Computed values

At the HSE06+D3(BJ) level, interstitial oxygen near the interface between amorphous SiO₂ and monolayer MoS₂ (depth 7.8 Å in amorphous SiO₂ measured from interface 2, bonds to 1 O and 1 Si in the 0 charge state and to 2 Si in the -2 state) (remark: one site in one model; this method missed its lab check) shows an effective correlation energy U_eff at charge state -1 of -0.42 eV.

At the HSE level, interstitial H near the Al₂O₃/In-terminated InP(001) interface (1.5 Å into the InP from interface 2, the lower cation-terminated (001) face of InP against Al2O3, bonded to 1 P at charge +1, bonded to 2 In at charge -1) (remark: one site in one model; this method missed its lab check) shows an effective correlation energy U_eff at charge state 0 of -0.22 eV.

According to HSE, substitutional Si on an Hf site near the amorphous HfO₂/amorphous In₃GaZn₂O₈ interface (distance to interface 1 = 2.5 Å, in a-HfO₂, O coordination number 8) (remark: one site in one model; involves a charge at which the stack's own anions bond to each other; not converged with the cell's size; this method missed its lab check) has an effective correlation energy U_eff at charge state +3 of -0.22 eV, an effective correlation energy U_eff at charge state +2 of 1.26 eV and an effective correlation energy U_eff at charge state +1 of -0.67 eV.

At the DD-PBE0 level, an interstitial O₂ molecule in amorphous In-Ga-Zn oxide (In:Ga:Zn = 2:1:3) (at a void-edge site hosting molecular O₂ (S = 1) at q = 0, one O coordinated to Zn at 2.39 Å and the other to no metal) (remark: a learned potential made the glass; not checked against measurements, and a related check on crystals missed; one site in one model; includes a lasting rearrangement of the glass) shows an effective correlation energy U_eff of 0.08 eV.